Simulation summary

Task: estimate the DFT (r2SCAN) result for a calcium-on-gallium substitution next to a nitrogen-on-oxygen substitution in β-gallium sesquioxide (C2/m) (charge +3, at a 6-fold site of Ga and a 3-fold site of O, C1 symmetry, atom: the defect's N, with 2 O as neighbours).
Answer: ∠(O–N–O) 109 degrees